Calculated properties

Compound; Space group; System; Theory; Remark; Result
Ta2PdS6; C2/m, No. 12; +3.38% shear strain between [010] and [001]; vdW-DF-cx; -; "density of states within about 0.2 eV of the Fermi level 0.142 states/eV per atom; energy relative to the unstrained cell 2.071 meV/atom; shear stress 1.025 GPa"
VTiSi2; Pmmm, No. 47; on the lattice of ZrTiSi2; GGA-PBE; -; density of states within about 0.2 eV of the Fermi level 0.910 states/eV per atom
HgSn4S2Te3; I4mm, No. 107; at 1 GPa; SCAN; -; density of states within about 0.2 eV of the Fermi level 0.289 states/eV per atom
SnPtSe4; P-3m1, No. 164; on the lattice of SnPtS4; r²SCAN+rVV10; -; density of states within about 0.2 eV of the Fermi level 0.136 states/eV per atom
CsCl-type LuAu; -; +3% biaxial strain in the (001) plane; LAK; doubtful: the k-mesh, or the interpolation on it, may be too coarse; density of states within about 0.2 eV of the Fermi level 0.480 states/eV per atom
Ag3Sb; P6_3/mmc, No. 194; -; GGA-PBEsol; doubtful; density of states within about 0.2 eV of the Fermi level 0.188 states/eV per atom
fcc W; -; -; PBEsol+SOC; -; "density of states within about 0.2 eV of the Fermi level 0.998 states/eV per atom; mean Fermi velocity 4.737 10⁵ m/s"
β1-V2H; -; -; r²SCAN; -; "density of states within about 0.2 eV of the Fermi level 0.703 states/eV per atom; mean Fermi velocity 3.487 10⁵ m/s"